Computed values

crystal & method & remark & result & lab value \\
\hline
interface of GaSb$_{0.5}$P$_{0.5}$ with MgSe, (110) orientation, at the in-plane lattice constant of InP & HSE06 + SOC & - & E$_{v}$(GaSb0.5P0.5) - E$_{v}$(MgSe) 2.194 eV; calculated band gap of GaSb0.5P0.5 0.937 eV; calculated band gap of MgSe 3.533 eV & - \\
interface of Ga$_{0.0625}$Al$_{0.9375}$As with MgSe, (110) orientation, at the in-plane lattice constant of GaAs$_{0.6875}$Sb$_{0.3125}$ & HSE06 + SOC & - & E$_{v}$(Ga0.0625Al0.9375As) - E$_{v}$(MgSe) 1.590 eV; calculated band gap of Ga0.0625Al0.9375As 1.885 eV; calculated band gap of MgSe 3.512 eV & - \\
interface of Ge with In$_{0.3125}$Ga$_{0.6875}$As$_{0.3125}$P$_{0.6875}$, (110) orientation, at the in-plane lattice constant of AlAs$_{0.9375}$P$_{0.0625}$ & HSE06 + SOC & - & E$_{v}$(Ge) - E$_{v}$(In$_{0.3125}$Ga$_{0.6875}$As$_{0.3125}$P$_{0.6875}$) 0.837 eV; calculated band gap of Ge 0.708 eV; calculated band gap of In$_{0.3125}$Ga$_{0.6875}$As$_{0.3125}$P$_{0.6875}$ 1.673 eV & - \\
interface of β-Al$_{0.5}$In$_{0.25}$Ga$_{1.25}$O$_{3}$ with β-Ga$_{1.5}$Al$_{0.5}$O$_{3}$, (001) orientation, at the in-plane lattice constant of β-Ga$_{2}$O$_{3}$ & a dielectric-dependent hybrid + SOC & this method failed a lab check: barrier for holes & E$_{v}$(β-Al0.5In0.25Ga1.25O3) - E$_{v}$(β-Ga1.5Al0.5O3) 0.028 eV & - \\
interface of SrTi0.5Hf0.5O3 with PbSnO3, (001) orientation, at the in-plane lattice constant of SrTi0.5Hf0.5O3 & a dielectric-dependent hybrid + SOC & - & E$_{v}$(SrTi0.5Hf0.5O3) - E$_{v}$(PbSnO3) -0.579 eV; calculated band gap of SrTi0.5Hf0.5O3 4.728 eV; calculated band gap of PbSnO$_{3}$ 3.180 eV & - \\
interface of GaAs with Mg$_{0.75}$Zn$_{0.25}$S, (110) orientation, at the in-plane lattice constant of GaAs & HSE06 + SOC & - & E$_{v}$(GaAs) - E$_{v}$(Mg0.75Zn0.25S) 2.375 eV; calculated band gap of GaAs 1.304 eV; calculated band gap of Mg0.75Zn0.25S 3.978 eV & - \\
YInO3/LaScO3 on LaScO3(001) & a dielectric-dependent hybrid + SOC & - & E$_{v}$(YInO$_{3}$) - E$_{v}$(LaScO$_{3}$) 0.130 eV; calculated band gap of YInO$_{3}$ 4.737 eV; calculated band gap of LaScO$_{3}$ 6.168 eV & - \\
interface of BaTiO$_{3}$ with Sr$_{0.5}$Ba$_{0.5}$TiO$_{3}$, (001) orientation, at the in-plane lattice constant of SrTiO$_{3}$ & a dielectric-dependent hybrid + SOC & - & E$_{v}$(BaTiO3) - E$_{v}$(Sr0.5Ba0.5TiO3) 0.017 eV; calculated band gap of BaTiO$_{3}$ 3.203 eV; calculated band gap of Sr0.5Ba0.5TiO3 3.300 eV & - \\
interface of Ga$_{0.5625}$Al$_{0.4375}$N with AlN, (0001) orientation, at the in-plane lattice constant of Al$_{0.625}$Ga$_{0.375}$N & HSE06 + SOC & this method failed a lab check: barrier for holes & E$_{v}$(Ga0.5625Al0.4375N) - E$_{v}$(AlN) 0.334 eV & - \\
Al0.6875Ga0.3125N/Al0.0625Ga0.9375N on GaN(0001) & HSE06 + SOC & this method failed a lab check: barrier for holes & E$_{v}$(Al$_{0.6875}$Ga$_{0.3125}$N) - E$_{v}$(Al$_{0.0625}$Ga$_{0.9375}$N) -0.357 eV & - \\
interface of SrSn$_{0.75}$Hf$_{0.25}$O$_{3}$ with BaTiO$_{3}$, (001) orientation, at the in-plane lattice constant of BaTiO$_{3}$ & a dielectric-dependent hybrid + SOC & - & E$_{v}$(SrSn0.75Hf0.25O3) - E$_{v}$(BaTiO3) -0.959 eV; calculated band gap of SrSn0.75Hf0.25O3 5.518 eV; calculated band gap of BaTiO$_{3}$ 3.187 eV & - \\
interface of PbTi$_{0.5}$Zr$_{0.5}$O$_{3}$ with LaScO$_{3}$, (001) orientation, at the in-plane lattice constant of GdScO$_{3}$ & a dielectric-dependent hybrid + SOC & - & E$_{v}$(PbTi0.5Zr0.5O3) - E$_{v}$(LaScO3) 0.909 eV; calculated band gap of PbTi0.5Zr0.5O3 3.102 eV; calculated band gap of LaScO$_{3}$ 6.209 eV & - \\
interface of β-In0.5Al1.5O3 with β-Al0.5In0.25Ga1.25O3, ($\bar{2}$01) orientation, at the in-plane lattice constant of β-In0.5Al1.5O3 & a dielectric-dependent hybrid + SOC & this method failed a lab check: barrier for holes & E$_{v}$(β-In0.5Al1.5O3) - E$_{v}$(β-Al0.5In0.25Ga1.25O3) -0.208 eV & - \\
interface of ZnSe$_{0.25}$S$_{0.75}$ with Ga$_{0.5}$Al$_{0.5}$P, (110) orientation, at the in-plane lattice constant of GaP & HSE06 + SOC & - & E$_{v}$(ZnSe0.25S0.75) - E$_{v}$(Ga0.5Al0.5P) -0.633 eV; calculated band gap of ZnSe0.25S0.75 3.009 eV; calculated band gap of Ga0.5Al0.5P 2.200 eV & - \\
interface of ZnO with Zn$_{0.8125}$Mg$_{0.1875}$O, (0001) orientation, at the in-plane lattice constant of GaN & HSE06 + SOC & this method failed a lab check: barrier for holes & E$_{v}$(ZnO) - E$_{v}$(Zn0.8125Mg0.1875O) 0.137 eV & - \\
interface of SrTiO$_{3}$ with LaAlO$_{3}$, (001) orientation, at the in-plane lattice constant of LaAlO$_{3}$ & a dielectric-dependent hybrid + SOC & - & E$_{v}$(SrTiO$_{3}$) - E$_{v}$(LaAlO$_{3}$) 0.112 eV; calculated band gap of SrTiO$_{3}$ 3.705 eV; calculated band gap of LaAlO$_{3}$ 5.680 eV & the interface of SrTiO3 with LaAlO3: valence band offset 0.15 eV (LaAlO3's edge is the higher) \\
SrZr0.75Ge0.25O3/La0.5Y0.5ScO3 on SrZr0.75Ge0.25O3(001) & a dielectric-dependent hybrid + SOC & - & E$_{v}$(SrZr$_{0.75}$Ge$_{0.25}$O$_{3}$) - E$_{v}$(La$_{0.5}$Y$_{0.5}$ScO$_{3}$) -0.437 eV; calculated band gap of SrZr$_{0.75}$Ge$_{0.25}$O$_{3}$ 5.997 eV; calculated band gap of La$_{0.5}$Y$_{0.5}$ScO$_{3}$ 6.233 eV & - \\
interface of β-Al$_{0.75}$In$_{0.5}$Ga$_{0.75}$O$_{3}$ with β-Al$_{1.25}$In$_{0.5}$Ga$_{0.25}$O$_{3}$, ($\bar{2}$01) orientation, at the in-plane lattice constant of β-Al$_{1.25}$In$_{0.5}$Ga$_{0.25}$O$_{3}$ & a dielectric-dependent hybrid + SOC & this method failed a lab check: barrier for holes & E$_{v}$(β-Al$_{0.75}$In$_{0.5}$Ga$_{0.75}$O$_{3}$) - E$_{v}$(β-Al$_{1.25}$In$_{0.5}$Ga$_{0.25}$O$_{3}$) 0.199 eV & - \\
interface of In$_{0.0625}$Al$_{0.125}$Ga$_{0.8125}$N with In$_{0.125}$Al$_{0.5}$Ga$_{0.375}$N, (0001) orientation, at the in-plane lattice constant of GaN & HSE06 + SOC & this method failed a lab check: barrier for holes & E$_{v}$(In$_{0.0625}$Al$_{0.125}$Ga$_{0.8125}$N) - E$_{v}$(In$_{0.125}$Al$_{0.5}$Ga$_{0.375}$N) 0.128 eV & - \\
interface of AlSb$_{0.5}$As$_{0.5}$ with MgTe$_{0.25}$S$_{0.75}$, (110) orientation, at the in-plane lattice constant of InP & HSE06 + SOC & - & E$_{v}$(AlSb0.5As0.5) - E$_{v}$(MgTe0.25S0.75) 1.551 eV; calculated band gap of AlSb0.5As0.5 1.520 eV; calculated band gap of MgTe0.25S0.75 3.026 eV & - \\
interface of Ga$_{0.75}$In$_{0.25}$N with Al$_{0.75}$In$_{0.25}$N, (0001) orientation, at the in-plane lattice constant of In$_{0.3125}$Ga$_{0.6875}$N & HSE06 + SOC & this method failed a lab check: barrier for holes & E$_{v}$(Ga0.75In0.25N) - E$_{v}$(Al0.75In0.25N) 0.376 eV & - \\
interface of MgTe0.8125Se0.1875 with In0.125Al0.8125Ga0.0625Sb, (110) orientation, at the in-plane lattice constant of MgTe0.8125Se0.1875 & HSE06 + SOC & - & E$_{v}$(MgTe0.8125Se0.1875) - E$_{v}$(In0.125Al0.8125Ga0.0625Sb) -1.495 eV; calculated band gap of MgTe0.8125Se0.1875 2.877 eV; calculated band gap of In$_{0.125}$Al$_{0.8125}$Ga$_{0.0625}$Sb 1.109 eV & - \\
interface of β-AlGaO$_{3}$ with β-Ga$_{2}$O$_{3}$, (001) orientation, at the in-plane lattice constant of β-AlGaO$_{3}$ & a dielectric-dependent hybrid + SOC & this method failed a lab check: barrier for holes & E$_{v}$(β-AlGaO$_{3}$) - E$_{v}$(β-Ga$_{2}$O$_{3}$) -0.099 eV & - \\
InP/Zn0.625Mg0.375Se on InP(110) & HSE06 + SOC & - & E$_{v}$(InP) - E$_{v}$(Zn$_{0.625}$Mg$_{0.375}$Se) 0.721 eV; calculated band gap of InP 1.384 eV; calculated band gap of Zn$_{0.625}$Mg$_{0.375}$Se 2.422 eV & - \\
interface of Mg$_{0.9375}$Cd$_{0.0625}$S with AlSb$_{0.25}$P$_{0.75}$, (110) orientation, at the in-plane lattice constant of Ge & HSE06 + SOC & - & E$_{v}$(Mg0.9375Cd0.0625S) - E$_{v}$(AlSb0.25P0.75) -2.420 eV; calculated band gap of Mg0.9375Cd0.0625S 4.264 eV; calculated band gap of AlSb0.25P0.75 1.540 eV & - \\
β-AlGaO3/β-Al1.5In0.5O3 on β-Al1.5In0.5O3(001) & a dielectric-dependent hybrid + SOC & this method failed a lab check: barrier for holes & E$_{v}$(β-AlGaO$_{3}$) - E$_{v}$(β-Al$_{1.5}$In$_{0.5}$O$_{3}$) 0.145 eV & - \\
β-Al0.25Ga1.75O3/β-Al0.25In0.25Ga1.5O3 on β-Al0.25In0.25Ga1.5O3(−201) & a dielectric-dependent hybrid + SOC & this method failed a lab check: barrier for holes & E$_{v}$(β-Al$_{0.25}$Ga$_{1.75}$O$_{3}$) - E$_{v}$(β-Al$_{0.25}$In$_{0.25}$Ga$_{1.5}$O$_{3}$) -0.097 eV & - \\
interface of Ga0.4375Al0.5625N with GaN, (0001) orientation, at the in-plane lattice constant of Ga0.4375Al0.5625N & HSE06 + SOC & this method failed a lab check: barrier for holes & E$_{v}$(Ga0.4375Al0.5625N) - E$_{v}$(GaN) -0.509 eV & - \\
interface of Pb$_{0.5}$Ba$_{0.5}$HfO$_{3}$ with BaGe$_{0.75}$Sn$_{0.25}$O$_{3}$, (001) orientation, at the in-plane lattice constant of LaScO$_{3}$ & a dielectric-dependent hybrid + SOC & - & E$_{v}$(Pb0.5Ba0.5HfO3) - E$_{v}$(BaGe0.75Sn0.25O3) 0.396 eV; calculated band gap of Pb0.5Ba0.5HfO3 3.998 eV; calculated band gap of BaGe0.75Sn0.25O3 1.711 eV & - \\
Al0.8125Ga0.1875As/Ge on Ge(110) & HSE06 + SOC & - & E$_{v}$(Al$_{0.8125}$Ga$_{0.1875}$As) - E$_{v}$(Ge) -1.131 eV; calculated band gap of Al$_{0.8125}$Ga$_{0.1875}$As 1.959 eV; calculated band gap of Ge 0.716 eV & - \\
La0.5Bi0.5ScO3/SrTiO3 on AgTaO3(001) & a dielectric-dependent hybrid + SOC & - & E$_{v}$(La$_{0.5}$Bi$_{0.5}$ScO$_{3}$) - E$_{v}$(SrTiO$_{3}$) 0.690 eV; calculated band gap of La$_{0.5}$Bi$_{0.5}$ScO$_{3}$ 3.762 eV; calculated band gap of SrTiO$_{3}$ 3.437 eV & - \\
interface of Ga$_{0.875}$In$_{0.125}$N with Ga$_{0.75}$Al$_{0.25}$N, (0001) orientation, at the in-plane lattice constant of GaN & HSE06 + SOC & this method failed a lab check: barrier for holes & E$_{v}$(Ga0.875In0.125N) - E$_{v}$(Ga0.75Al0.25N) 0.308 eV & - \\